First-principles data

At the r²SCAN level, Cl-doped rutile GeO2 (P42/mnm) with 1.04% of the O sites substituted (7.5×10²⁰ cm⁻³) (periodic neutral impurities, r2SCAN lattice of the undoped host, spin-orbit coupling neglected) (remark: the same calculation in HSE06 missed its lab check) shows a c-axis optical effective mass of the undoped host at the same electron density in the rigid-band approximation of 0.357 m_0 and an optical effective mass normal to c of the undoped host at the same electron density in the rigid-band approximation of 0.447 m_0.

At the r²SCAN level, heavily Cd-doped InAlP2 (P-4m2) with 6.25% substitution on the In sublattice (6.8×10²⁰ cm⁻³) (ordered alloy, neutral dopants in a periodic supercell, undoped r2SCAN lattice parameters, without SOC) (remark: the same calculation in HSE06 missed its lab check) shows a m_opt,c of the pristine host under rigid-band hole doping to the same carrier concentration of 0.747 m_0 and a m*_opt ⊥ c (rigid-band model of the undoped host at the same hole density) of 0.625 m_0.